Simulation summary

[HSE06 hybrid DFT] Sr₂Bi₂O₅ (Pnma), Cd substitutional on Bi (site 2 of 2), 1 out of 8: calculated width of the largest electronic gap close to EF = 1.828 eV, calculated HOMO-LUMO energy gap ΔEHL = 0.716 eV, total spin moment per cell = 1 μB, maximum site-projected spin moment = 0.478 μB
[MACE-MPA-0 (machine-learned potential)] Rh₂Pd (P3̄m1), Zn substitutional on Pd, 1 out of 9: substitutional energy = -1.1 eV
[rev-vdW-DF2] Hf₃ZrSe₁₂ (Cm) (remark: doubtful: it includes the strain energy of another functional's geometry): mixing energy relative to HfSe₃ and ZrSe₃ in the P21/m structure = 0.085 meV/atom
[PET-OMat-S (machine-learned potential)] Y₆Al₂N (Fm3̄m), neutral H interstitial defect, 36-atom host supercell, chemical potentials taken from the elemental phases: formation enthalpy = -0.9 eV
[DFT (PBEsol)] MgCd2ZnTe4 (Pmm2), Be substituting for Mg, 1 in 4: substitutional energy = 1.1 eV
[HISS] V7Mo2 (C2/m), (100) surface, 9.0 Å film: workfunction = 3.7 eV
[r²SCAN+D3(BJ)+SOC] Mg₃Zn₁₈S₉P₂Te₁₀ (Cm), well-separated dopants (remark: doubtful: it includes the strain energy of another functional's geometry): defect–defect interaction energy (negative if attractive) = 0.042 eV
[DFT-LDA] huntite-type YAl₃B₄O₁₂, Ge substitutional on B (site 1 of 2), 1 out of 8 (remark: doubtful: differences from other cells or methods may come from unequal k-meshes, smearings or other settings): maximum site-projected spin moment = 0.203 μB
[DSH] SrPb₃Ti₄O₁₂ (Amm2), Ga substitutional on Pb (site 1 of 3), 1 out of 6 (remark: doubtful): calculated width of the largest electronic gap close to EF = 2.092 eV
[optPBE-vdW] NbOBrI2 (C2), neutral Br vacancy, 30-atom cell: calculated width of the largest electronic gap close to EF = 1.029 eV, calculated HOMO-LUMO energy gap ΔEHL = 0.000 eV
[DFT (PBEsol)] EuFe₄P₁₂ (Im3̄), neutral O interstitial defect, 34-atom host supercell: max. displacement of host atoms = 0.799 Å
[r2SCAN meta-GGA] CaLa₂In (P4/mmm): near-Fermi-level density of states (DOS, window half-width ≈ 0.4 eV) = 0.981 states/eV per atom
[MS-PBEl] Au₄InSn₂(010) surface (Pbam), thickness t = 15.6 Å: workfunction = 4.3 eV
[PET-OMat-S (machine-learned potential)] FePt₅Ni₆ (Immm): ΔHf = -0.1 eV atom⁻¹
[GW (G0W0 from PBEsol)] InGa2P3 (P2), neutral O interstitial, 24-atom cell: calculated width of the largest electronic gap close to EF = 1.894 eV, calculated HOMO-LUMO energy gap ΔEHL = 1.894 eV
[HSE06 hybrid DFT] PbSnSeTe (Pmm2), neutral vacancy on the Sn sublattice (next to 4 Se and 2 Te), 32-atom host supercell: calculated HOMO-LUMO energy gap ΔEHL = 0.000 eV
[DFT (PBEsol)] SrScIn, (100) film, about 7 Å thick (on the ordered crystal's own axes), with Mg for the outermost In: mean distance to the closest neighbouring atom = 3.040 Å, thickness t measured between outermost atomic centres = 5.266 Å, separation between a replacement atom and the closest atom in the rest of the thin film = 3.013 Å
[r²SCAN+rVV10] MgLaNiAl(110) surface (Cmc2₁), thickness t = 7.9 Å: near-Fermi-level density of states (DOS, window half-width ≈ 0.2 eV) = 0.696 states/eV per atom
[r2SCAN meta-GGA] Y₇Pd₂Se₂ (Imm2): unit-cell parameter a = 3.905 Å, b lattice parameter = 15.32 Å, c-axis length = 9.457 Å
[r2SCAN meta-GGA] Cu3AsS2Se2 (C2), Sn substituting for As, 1 in 4: unit-cell parameter a = 12.09 Å, b lattice parameter = 5.420 Å, c-axis length = 5.436 Å, average distance from the dopant site to its 4 nearest neighbors = 2.486 Å, change in cell volume per atom = 1.286 %
[DFT (PBEsol)] Pd2Au3In8 (Cmmm), (010) surface, 13.0 Å film (remark: doubtful): near-Fermi-level density of states (DOS, window half-width ≈ 0.2 eV) = 0.403 states/eV per atom
[DFT (PBEsol)] Si₃Ge₂Sn(100) surface (I4̄m2), H-passivated thin film, t = 6.0 Å: calculated minimum direct band gap = 0.900 eV
[r2SCAN meta-GGA] Ta2NbN3 (P-6): unit-cell parameter a = 5.217 Å, c-axis length = 2.913 Å
[r²SCAN+SOC] CsRbTe₃ (Cmc2₁) (remark: doubtful): orientationally averaged effective hole mass (harmonic average) = 1.467 m0